{"compound": "Ge2 Se1 Sn1 Te2", "space_group": "P-3m1", "system": "(11-20)-plane biaxial strain: +3%, cell clamped out of plane", "method": "PBEsol", "DOS near EF (about ±0.2 eV) [states/eV per atom]": 0.030, "strain-induced change in total energy [meV per atom]": 17.84, "half-trace of the in-plane stress tensor (compression negative) [GPa]": 3.513}